Ba2CaB6O12 in R-3c by r²SCAN => unsigned quadrupole coupling constant (QCC) of Ca 3.58 MHz, position of the highest-frequency peak in the calcium NQR spectrum 0.767 MHz, electric field gradient Vzz at B 2.56 ×10²¹ V/m², ηQ(B) 0.65, unsigned quadrupole coupling constant (QCC) of B 2.51 MHz, position of the highest-frequency peak in the boron NQR spectrum 1.34 MHz
La1 Mg10 Pd2 in Fmmm by r²SCAN => unsigned quadrupole coupling constant (QCC) of Pd 129 MHz, position of the highest-frequency peak in the palladium NQR spectrum 36.6 MHz